compound, symmetry, system, functional, remark, result
cubic aluminum nitride, F-43m, "Al-site Mo (Mo_Al), 1 in every 16 substituted", r²SCAN, -, lattice parameter a 4.400 angstrom; average distance from the dopant site to its 4 nearest neighbors 2.046 angstrom; relative change in mean atomic volume 2.046 %
Cu3Nb2O8, P-1, "Cu-site Sc (Sc_Cu) (site 2 of 2), 8.33% Sc substitution", r²SCAN, not the ground state, lattice parameter a 5.205 angstrom; lattice constant b 5.490 angstrom; c lattice constant 6.025 angstrom; average distance from the dopant site to its 4 nearest neighbors 2.048 angstrom; relative change in mean atomic volume 0.457 %